indium gallium oxide (amorphous, 3 In per 1 Ga), O atom (bonded to 1 In and 2 Ga; 2.80 Å from the defect) at an O vacancy holding one H (charge +1; as H on metal; the missing O was bonded to 3 In and 1 Ga; nearest metals Ga at 1.8 Å, In at 2.2 Å, In at 2.3 Å, In at 2.8 Å and Ga at 3.4 Å)
functional: r²SCAN
remark: such values missed their lab check; a learned potential made the glass
¹⁷O quadrupole coupling C_Q (eQV_zz/h): 5.42 MHz
EFG asymmetry parameter η: 0.59

gallium zinc oxide (amorphous, 1 Ga per 1 Zn), O atom (bonded to 2 Ga and 1 Zn; to 2 Ga and 2 Zn without the defect; 2.68 Å from the defect) at interstitial H (charge +1; as a hydroxyl; nearest metals Zn at 2.3 Å, Zn at 2.4 Å, Zn at 2.4 Å, Zn at 2.6 Å and Ga at 3.6 Å)
functional: LAK on r2SCAN geometries
remark: such values missed their lab check; a learned potential made the glass
¹⁷O quadrupole coupling C_Q (eQV_zz/h): 5.20 MHz